First-principles data

Calculations on the reaction Al(Me-amd)(CH3)2* → Al(Me-amd)(CH3)* + CH3* on Al/Cu-terminated η2-CuAl(001) (axes b < c < a) (Me-amd: N,N'-dimethylacetamidinate) with rev-vdW-DF2 yield a breaking Al-C bond distance at the TS of 2.47 Å, an imaginary frequency of the transition state (magnitude, rigid slab) of 37 cm^-1, a transition-state net Bader charge of the adsorbate of -0.37 e and a ZPVE correction to the forward barrier height of 0.00 eV.
Calculations on the reaction AlCpCl* → AlCl* + (Cp)* on Al-terminated Ni2Al3(10-11) with rev-vdW-DF2 (remark: the saddle has no imaginary mode on a rigid slab) yield a breaking Al-C bond distance at the TS of 2.33 Å and a ZPVE correction to the forward barrier height of 0.01 eV.
Calculations on the reaction Al(CH3)* → Al* + CH3* on Al/Ni-terminated NiAl(110) precovered with 5.3 Al(CH3) per nm² (surface cell area 0.94 nm²) with rev-vdW-DF2 yield a breaking Al-C bond distance at the TS of 2.87 Å, an imaginary frequency of the transition state (magnitude, rigid slab) of 46 cm^-1, a transition-state net Bader charge of the adsorbate of -0.14 e and a ZPVE correction to the forward barrier height of -0.03 eV.
Calculations on the elementary step Al(C2H5)3* → Al(C2H5)2* + C2H5* over the Al termination of Al3Ti(110) covered by an additional 17.1 Al atoms per nm² (surface cell area 1.4 nm²) with rev-vdW-DF2 (remark: the surface itself rearranges) yield a breaking Al-C bond distance at the TS of 3.08 Å, an imaginary frequency of the transition state (magnitude, rigid slab) of 41 cm^-1, a transition-state net Bader charge of the adsorbate of -0.33 e and a ZPVE correction to the forward barrier height of 0.01 eV.